Simulation summary

Task: estimate the HSE06-D3(BJ)//r2SCAN+rVV10 result for the reaction O-H* + HfCpCl3 → O-HfCl3* + CpH (HfCpCl3 = trichloro(cyclopentadienyl)hafnium) at a full inhibitor layer of (dimethylamino)trimethylsilane (bound by SiMe3(NMe2) + H* → SiC3H9* + C2H7N; 2.8 per nm²) on a-SiO2 with a surface OH coverage of 4.1 per nm² (lateral cell area: 1.45 nm²) (remark: not checked against measurements; a higher saddle may lie on the way; one patch of a glass that a learned potential made; the slab has a lower form).
Answer: transition-state energy relative to the separated reactants 2.38 eV, energy barrier with respect to the adsorbed state 3.04 eV and ΔE_TS, inhibited minus uninhibited surface, each at its best site 2.36 eV